{"formula": "CoZr2Sc", "sg": "Pnma", "case": "(110) face, 7.6 Å film", "xc": "HSE06 hybrid DFT", "vacuum work function [eV]": 3.8}
{"formula": "Ga2Zr5Sb", "sg": "Fmmm", "case": "neutral Ga-on-Zr antisite (11-fold site), 32-atom cell, from the pure elements", "xc": "AM05", "remark": "doubtful: it includes the strain energy of another functional's geometry", "formation energy E_f [eV]": 1.1}
{"formula": "V", "sg": "Pm-3n", "case": "(001) surface, 11.2 Å film", "xc": "DFT (PBEsol)", "D(E) averaged from about 0.2 eV below to about 0.2 eV above EF [states/eV per atom]": 1.488}
{"formula": "GaIn3P3Sb", "sg": "Amm2", "case": "(010) face, 20.9 Å film", "xc": "r2SCAN meta-GGA", "computed band gap [eV]": 0.4}
{"formula": "Ni3Pd4VGe4", "sg": "P-4m2", "case": "Li-on-Ni substitution (site 3 of 3), 1 in 12", "xc": "DFT (PBEsol)", "ΔE_sub [eV]": 0.4}
{"formula": "Al2BPAs2", "sg": "P3m1", "case": "(11-20) surface, 9.4 Å film", "xc": "DFT-LDA", "electron affinity χ [eV]": 4.6}
{"formula": "TaFe4Rh", "sg": "F-43m", "xc": "HSE12s", "total spin magnetic moment of the cell [Bohr magnetons]": 47.83, "highest spin magnetic moment among all atomic sites [Bohr magnetons]": 3.188}
{"formula": "Pt3Fe2VTi6N3", "sg": "C2/m", "xc": "r2SCAN meta-GGA", "V/N [Å³ per atom]": 13}
{"formula": "Hg2Ag4SiGeS8", "sg": "Pm", "xc": "r2SCAN+rVV10", "remark": "doubtful: it includes the strain energy of another functional's geometry", "ΔHf [eV per atom]": -0.4}
{"formula": "SrPbBa2O4", "sg": "Cmmm", "xc": "HSE06 hybrid DFT", "Pb–neighbour distance averaged over the 6 closest atoms [Å]": 2.726}
{"formula": "AuPdSb2", "sg": "P-3m1", "case": "(10-10) face, 11.1 Å film", "xc": "DFT (PBEsol)", "remark": "doubtful", "D(E) averaged from about 0.2 eV below to about 0.2 eV above EF [states/eV per atom]": 0.483}
{"formula": "Co4PtNiAl2", "sg": "C2/m", "case": "Sn substituting for Al, 1 in 8", "xc": "HSE06 hybrid DFT", "remark": "doubtful: it includes the strain energy of another functional's geometry", "ΔE_sub [eV]": 1.2}
{"formula": "Pt3MnO8", "sg": "R-3m", "case": "2D slab, 2 layers", "xc": "rVV10", "remark": "not the ground state", "highest spin magnetic moment among all atomic sites [Bohr magnetons]": 2.813}
{"formula": "Sc5CO5", "sg": "C2/m", "case": "(100) face, 4.7 Å film", "xc": "r2SCAN meta-GGA", "vacuum work function [eV]": 2.2}
{"formula": "SnNiSb", "sg": "R-3m", "xc": "DFT-LDA", "D(E) averaged from about 0.2 eV below to about 0.2 eV above EF [states/eV per atom]": 0.501}
{"formula": "Zn8Ti3Zr", "sg": "P3m1", "case": "Cd-on-Zn substitution (site 1 of 4), 1 in 24", "xc": "r2SCAN meta-GGA", "lattice parameter along the a axis [Å]": 5.093, "lattice parameter c [Å]": 8.249, "mean dopant–neighbour distance over the 6 closest atoms [Å]": 2.610, "ΔV_atom/V_atom [%]": 1.342}